| Compound | Symmetry | System | Theory | Result |
|---|---|---|---|---|
| SrCuZnGaSe2S2 | P3_1, No. 144 | - | r2SCAN | magnetic moment per atom 0.00 μ_B/atom |
| beta-Cu2V2O7 | C2/c | - | r2SCAN+U+rVV10 | magnetic moment per atom 0.00 μ_B/atom |
| ScVO4 | P2/c | - | r2SCAN | shear modulus 44 GPa; E 121 GPa |
| HfPtGa | F-43m, No. 216 | - | r2SCAN | enthalpy of formation -0.90 eV atom⁻¹ |
| Ba11SrLu23AgO48 | P1 | - | r2SCAN | enthalpy of formation -3.42 eV atom⁻¹ |
| RaPd5 | P6/mmm | - | r2SCAN | enthalpy of formation -0.30 eV atom⁻¹ |
| TiVInC | P63mc | - | PBEsol | magnetic moment per atom 0.00 μ_B/atom |
| LiCuAl2S4 | Pc | Ni on Cu's site | the study of a defect (r2SCAN, along one configuration coordinate) | room-temperature linewidth of the acceptor emission band 0.34 eV; Huang-Rhys factor of the defect 7.1 |